When crystalline ZnTe (F-43m) containing 6.25 Br_Te impurities per hundred Te sites (1.1×10²¹ cm⁻³) (periodic array of neutral dopants, at the undoped r2SCAN+rVV10 lattice, site symmetry -43m) is calculated with r2SCAN (remark: not checked against measurements), the mean radius R1 of the first coordination shell of Br is 2.706 Å, the deviation of the bromine position from the ideal site is 0.00 Å and the ⟨dNN⟩ of the replaced atom in the pure host is 2.633 Å.
We ran r2SCAN on ZnSe (F-43m) with Br on 6.25% of the Se sites (1.4×10²¹ cm⁻³) (periodic array of neutral dopants, at the undoped r2SCAN lattice, site symmetry -43m) (remark: not checked against measurements) and found that its mean radius R1 of the first coordination shell of Br is 2.668 Å, its deviation of the bromine position from the ideal site is 0.00 Å and its ⟨dNN⟩ of the replaced atom in the pure host is 2.454 Å.